DFT results

compound	case	method	remark	result
α-quartz SiO2(10-10) with 7.6 vicinal silanols per nm²	etch step (*O)2SiF2 + HF(g) → (*O)SiF3 + *OH (HF breaking the Si-O back bond; once the site has reacted with 1 HF), lateral cell size: 1.31 nm²	r2SCAN+rVV10	-	change in outward dipole moment per cell from the initial surface to the adsorbed products -0.21 e Å
bare GaSb(110)	etch step Br2(g) → 2 Br (each on 1 Ga) (Br2 breaking its Br-Br bond), 1.58 nm² cell	r2SCAN+rVV10	-	change in outward dipole moment per cell from the initial surface to the adsorbed products -0.47 e Å
AlN(0001) under H coverage	reaction N2H4(g) + H* → N2H3* + H2(g) (exchange with a surface group; the molecule's H atom bonds to the surface group's H atom, and the rest of the molecule stays on the surface) at a surface Al atom, 3/4 of top-layer atoms capped by H, 1.00 nm² supercell	r2SCAN+rVV10	other bonds change too	outward dipole moment change Δμ per cell after the reaction step, relative to the surface before it, excluding any gas-phase product 0.80 e Å
(110)-oriented GaP surface, otherwise free of adsorbates	reaction H2(g) + Cl* → H* + HCl(g) (exchange with a surface group; the molecule's H atom bonds to the surface group's Cl atom, and the rest of the molecule stays on the surface) at a surface Ga atom, a neighbouring P is H-terminated, 1.25 nm² supercell	r2SCAN+rVV10	-	outward dipole moment change Δμ per cell after the reaction step, relative to the surface before it, excluding any gas-phase product 0.22 e Å
F-terminated Si(100)-(2×1) (one F per dimer atom)	etch step F2(g) → F (on a further Si) + F (on the site's neighbour Si and the site's own Si), with the surface's Si-Si (the named bond) parted (the first reaction of F2 near the Si-Si back bond of (*Si)2(*SiF)SiF; biaxially strained by -2%), lateral cell size: 1.14 nm²	r2SCAN+rVV10	-	Δμ⊥ per cell (initial surface → TS, outward positive) -0.01 e Å; transition-state Hirshfeld charge of the reacting silicon atom -0.02 e; change in outward dipole moment per cell from the initial surface to the adsorbed products 0.00 e Å
clean mixed-dimer 2×4 reconstruction of InP(001)	reaction NH3(g) → NH2* + H* (dissociative adsorption; NH2 goes to the In atom and H to the P atom) at the two atoms of one dimer (bare In and bare P), computational cell spanning 2.77 nm^2	r2SCAN+rVV10	-	Δμ⊥ per cell (TS minus unreacted surface, positive toward vacuum) 0.22 e Å; change in the cell's outward dipole with the products adsorbed, from the surface before the step -0.08 e Å
H-terminated Si0.5Ge0.5(100)-(2×1) with one H per dimer atom	etch step (*Ge)(*GeH)(*Si)SiH → the surface without it + SiH2(g) (SiH2 leaving, with its neighbour's H), at the Si that starts bonded to H at 1.49, Si at 2.36, Ge at 2.40 and Ge at 2.45 Å, whose 2.40 Å bond breaks, whose 2.36 Å bond breaks, whose 2.45 Å bond breaks, 1.22 nm² cell	r2SCAN+rVV10	one random arrangement of the alloy; the saddle covers only part of the step	Δμ⊥ per cell (initial surface → TS, outward positive) -0.02 e Å; transition-state Hirshfeld charge of the reacting hydrogen atom -0.04 e